Q: What does PBEsol on r²SCAN+rVV10 geometries give for a shorted capacitor of polar (Pca21) Hf0.5Zr0.5O2 (001) between Mo(110) electrodes (8 cation planes thick, ordered alloy, bcc Mo strained to fit the film, abrupt single-domain model, polarization counted from cubic fluorite, with 1 O added for each outermost cation at its top interface, polarized away from the top interface) (remark: not checked against measurements)?
A: The out-of-plane electric field in the film (negative when opposite to the polarization) is -2.6 MV/cm.

Q: What does PBEsol on r²SCAN+rVV10 geometries give for a shorted capacitor of tetragonal (P4mm) PbTiO3 (001) between RuO2-ended SrRuO3(001) electrodes (17 cation planes thick, ending in PbO, cubic perovskite SrRuO3 strained to fit the film, abrupt single-domain model, with Sr in place of all the outermost cations at its top interface, polarized away from the top interface) (remark: not checked against measurements; sensitive to spin; a band edge is near the Fermi level in r2SCAN+rVV10, so carriers may spill into the film)?
A: The out-of-plane electric field in the film (negative when opposite to the polarization) is -4.1 MV/cm.

Task: estimate the LDA on r²SCAN+rVV10 geometries result for a shorted capacitor of tetragonal (P4mm) BaTiO3 (001) between Ag(001) electrodes (17 cation planes thick, ending in TiO2, fcc Ag strained to fit the film, abrupt single-domain model) (remark: not checked against measurements; sensitive to the k-mesh; sensitive to spin; carriers spilled into the film in r2SCAN+rVV10, so barriers and fields reflect a pinned band edge, not the interface).
Answer: out-of-plane electric field in the film (negative when opposite to the polarization) -0.2 MV/cm

Task: estimate the r²SCAN+rVV10 result for wurtzite GaN(0001) sandwiched between short-circuited Re(0001) electrodes (8 cation planes thick, hcp Re strained to fit the film, abrupt single-domain model) (remark: not checked against measurements).
Answer: out-of-plane electric field in the film (negative when opposite to the polarization) 5.0 MV/cm

Task: estimate the PBEsol on r²SCAN+rVV10 geometries result for a shorted capacitor of tetragonal (P4mm) BaTiO3 (001) between Pt(001) electrodes (9 cation planes thick, ending in TiO2, fcc Pt strained to fit the film, abrupt single-domain model, polarity named as it started) (remark: not checked against measurements; the film is so thin that its interfaces distort its middle; the film lost most of its polarization as it relaxed; carriers spilled into the film in r2SCAN+rVV10, so barriers and fields reflect a pinned band edge, not the interface).
Answer: out-of-plane electric field in the film (negative when opposite to the polarization) -0.3 MV/cm

Q: What does TASK on r²SCAN+rVV10 geometries give for an orthorhombic (Pca2_1) Hf0.5Zr0.5O2(001) ferroelectric capacitor with Ti-terminated TiN(111) electrodes at zero bias (8 cation planes thick, ordered alloy, rock-salt TiN strained to fit the film, abrupt single-domain model, polarization counted from cubic fluorite, with 1/6 O removed for each outermost cation at its top interface, polarized away from the top interface) (remark: not checked against measurements; the film became distorted at an interface)?
A: The out-of-plane electric field in the film (negative when opposite to the polarization) is -2.3 MV/cm.